Computed values

Q: What does DFT (r2SCAN) give for Ba2CuO2(BO3) (space group Pnma, #62) (non-spin-polarized)?
A: The heat of formation is -2.36 eV/atom.

Q: What does the RPA on formation and cohesion (on r²SCAN's orbitals) give for NiPdSi (space group P4/nmm, #129)?
A: The formation energy E_f at the RPA level is -0.59 eV/atom and the E_coh (RPA) is 4.69 eV/atom.

Q: What does r²SCAN+U give for BaFe2TiO6 (space group R3m, #160) (remark: the magnetic order is undecided)?
A: The net magnetization is 0.25 μB/atom.

Task: estimate the DFT (r2SCAN) result for the ZnBe5N4(121) surface (space group Pmmn, #59).
Answer: E_vac − E_VBM 4.18 eV